- Ba<sub>2</sub>Sr<sub>7</sub> [P-3m1], v<sub>Sr</sub> (q = 0) center (next to 3 Ba and 5 Sr), calculated in a cell of 36 atoms: HISS density of states within about 0.4 eV of the Fermi level 1.303 states/eV per atom
- 1T-TaS2 [P-3m1], Se substituting for Ta, 1 in 9: r²SCAN+D3(BJ) density of states within about 0.4 eV of the Fermi level 0.380 states/eV per atom